Compound; Symmetry; Theory; Remark; mh* (harmonic average over directions) [mₑ]
In2SeS; R3m, No. 160; DFT (LDA); doubtful: the gap is so narrow that the bands may be inverted; 0.090